First-principles data

Calculations on ScIrRu2 (P4/mmm) with MACE-MPA-0 (machine-learned potential) (remark: without LO-TO splitting) yield a maximum zone-center phonon frequency (no LO-TO splitting) of 230 cm⁻¹.
With EAM (force field), we obtain for MgTaPt6 (P4/mmm, No. 123) (remark: without LO-TO splitting) a maximum zone-center phonon frequency (no LO-TO splitting) of 352 cm⁻¹.